Simulation summary

## Ag2S4SnSr in #23, uniaxial strain ∥ [010]: -1.6%
PBEsol results
strain energy: 0.587 meV/atom
stress along the uniaxial loading direction (positive for tension): -0.470 GPa

## Co4CuPt5 in #123, biaxial ε_∥ = +3%, (001) plane
EAM (force field) results
strain energy: 10.05 meV/atom
mean in-plane normal stress in the tension-positive convention: 3.926 GPa

## BiHfMg2O6 in #146, biaxial ε_∥ = -2.4%, (0001) plane
r2SCAN results
remark: doubtful
strain energy: 14.29 meV/atom

## Mo3Se8W in #187, -3% biaxial strain in (0001), no Poisson relaxation
MACE-MPA-0+D3(BJ) (machine-learned potential) results
strain energy: 27.88 meV/atom
mean in-plane normal stress in the tension-positive convention: -7.805 GPa

## CoNi3Si8 in #65, biaxial ε_∥ = +1.5%, (010) plane
GFN1-xTB (tight binding) results
strain energy: 1.429 meV/atom
mean in-plane normal stress in the tension-positive convention: 0.874 GPa

## CdHg4MgS6 in #8, uniaxial strain ∥ [100]: +0.8%
PET-OMat-S (machine-learned potential) results
strain energy: 0.241 meV/atom
stress along the uniaxial loading direction (positive for tension): 0.372 GPa

## ZrTi2VC4 in C2/m, -2.4% biaxial strain in the (001) plane
PBEsol results
strain energy: 23.14 meV/atom
mean in-plane normal stress in the tension-positive convention: -15.32 GPa

## CsI2KO12Ti2 in #5, +2.4% biaxial strain in (001), no Poisson relaxation
r2SCAN results
strain energy: 6.345 meV/atom
mean in-plane normal stress in the tension-positive convention: 2.800 GPa

## In3Ru in #136, ε = +1% along [100], all other strain components zero
PBEsol results
strain energy: 1.091 meV/atom
stress along the uniaxial loading direction (positive for tension): 1.630 GPa

## AlAs3Ga5N3 in #156, biaxial ε_∥ = +1.2%, (0001) plane
PET-MAD-S 1.6 (machine-learned potential) results
strain energy: 2.797 meV/atom
mean in-plane normal stress in the tension-positive convention: 2.212 GPa

## CuLa2Ni4Si3 in #115, -1.5% biaxial strain in (110), no Poisson relaxation
SevenNet-0 (machine-learned potential) results
strain energy: 5.830 meV/atom
mean in-plane normal stress in the tension-positive convention: -3.985 GPa

## Al2Ga3P4Sb in #44, biaxial ε_∥ = +1.5%, (001) plane
GFN1-xTB (tight binding) results
strain energy: 2.976 meV/atom
mean in-plane normal stress in the tension-positive convention: 1.357 GPa